Computed values

crystal  symmetry  case  method  remark  substitution energy [eV]
AlOCl  #59  O-site P (P_O), 1 of 8 replaced  rev-vdW-DF2  -  8.99
villiaumite (NaF)  -  F-site Cl (Cl_F), 1 of 16 replaced  r²SCAN  doubtful: it includes the strain energy of another functional's geometry  2.71
Li2CuP  P63/mmc  Cd substituting for Li, 1 in 16  r²SCAN  -  2.11
ordered In0.25Ga0.75S  #156  S-site Te (Te_S) (site 2 of 4), 1 of 16 replaced  r2SCAN+rVV10  doubtful: it includes the strain energy of another functional's geometry  1.04
Ti2GaAs3  P-6m2  P substituting for As (next to 3 Ga and 3 Ti), 1 in 12  PBEsol  -  -0.32
InScYN3  #156  Y-site Sr (Sr_Y), 1 of 4 replaced  PET-OMAD-S (machine-learned potential)  -  3.27
Ga5AlP6  C222  C substituting for P (next to 4 Ga), 1 in 12  PBEsol  -  2.80
Al2GaP2As  #156  Al-site Hg (Hg_Al) (next to 3 As and 1 P), 1 of 8 replaced  SevenNet-l3i5 (machine-learned potential)  -  1.82
Nb  -  substitutional Hf (Hf_Nb), 1 of 32 replaced  PBE  -  0.23
C15 MgZn2  Fd-3m  Hf substituting for Mg, 1 in 8  SCAN  doubtful: it includes the strain energy of another functional's geometry  -0.14
SnNbHfS6  #156  S-site P (P_S) (site 5 of 6), 1 of 24 replaced  PET-OMat-S (machine-learned potential)  doubtful: it includes the strain energy of another functional's geometry  1.20
TaMoS2Se2  P-6m2  P substituting for S, 1 in 8  PET-OMAD-S (machine-learned potential)  doubtful: it includes the strain energy of another functional's geometry  1.26
Al2In2P3Sb  #6  P-site Ge (Ge_P) (site 2 of 3), 1 of 12 replaced  PET-OMat-S (machine-learned potential)  -  1.36
Al4CuPt  #123  Cu-site Ag (Ag_Cu), 1 of 4 replaced  PBEsol  -  0.38
In3P2As  #164  P-site Si (Si_P), 1 of 8 replaced  PET-OMAD-S (machine-learned potential)  -  0.99
ordered MnS0.5Se0.5  #166  Se-site Cl (Cl_Se), 1 of 7 replaced  PBEsol  -  -0.06
Ir2Sr  #227  Ir-site Ag (Ag_Ir), 1 of 16 replaced  PBEsol  -  -0.07
ordered Ga0.5Al0.5N  #156  N-site Si (Si_N) (site 6 of 6), 1 of 24 replaced  PBEsol  -  6.30
Sn3Se2Te  #164  Te-site Cl (Cl_Te), 1 of 4 replaced  PET-OMAD-S (machine-learned potential)  -  -0.51
ZrMoS4  P-6m2  Se substituting for S (next to 3 Mo), 1 in 16  r2SCAN+D3(BJ)  -  0.24
LiAsSe2  #12  As-site P (P_As), 1 of 8 replaced  PET-OMAD-S (machine-learned potential)  -  0.18
rock-salt SnSb  #225  Sb-site Si (Si_Sb), 1 of 16 replaced  PET-OMat-S (machine-learned potential)  -  1.02
TaSi5C6  #156  C-site B (B_C) (site 3 of 6), 1 of 24 replaced  PBE  -  1.75
BeCdSeTe  #156  Te-site Sb (Sb_Te), 1 of 9 replaced  SevenNet-0 (machine-learned potential)  -  1.02
NbYB4  #47  Nb-site Ta (Ta_Nb), 1 of 4 replaced  MACE-MPA-0 (machine-learned potential)  -  -0.08
SbVS4  #187  Sb-site Hg (Hg_Sb), 1 of 4 replaced  PBE+D3(BJ)  -  1.14
ordered CdS0.5Te0.5  #115  Te-site As (As_Te), 1 of 8 replaced  PET-MAD-S 1.6 (machine-learned potential)  -  1.17
ordered Sn0.2Si0.3Ge0.5  #119  Si-site Al (Al_Si) (site 1 of 2), 1 of 9 replaced  PET-MAD-S 1.6 (machine-learned potential)  -  -0.08
ZnLiSb  #59  Li-site Cd (Cd_Li), biaxial ε_∥ = +0.5% on (100), doping level 1/8  LAK  doubtful: it includes the strain energy of another functional's geometry  1.60
Sn4Pb2Se3Te3  #10  Pb-site Ga (Ga_Pb) (next to 2 Se and 4 Te), 1 of 4 replaced  rev-vdW-DF2  -  0.50
LT-PtTiGe  -  Pt-site Ni (Ni_Pt), 1 of 8 replaced  PET-OMat-S (machine-learned potential)  -  0.71
VWN2  Imm2  Ni substituting for V, 1 in 8  r2SCAN+rVV10  doubtful: it includes the strain energy of another functional's geometry  2.60